HSE06 run on rutile SnO2 [P42/mnm], Ca on Sn's site, charge -1, spin 1/2, about Cs symmetry, nucleus: Sn with 6 O at 2.06 to 2.08 Å, 3.58 Å from the atom with the most spin (remark: the isotropic part lacks core polarization) finished: tin-119 hyperfine tensor eigenvalue with the smallest absolute value = 11.0 MHz, intermediate-magnitude principal component of the tin-119 hyperfine interaction = 12.2 MHz, A(¹¹⁹Sn) principal value (largest in magnitude) = 12.6 MHz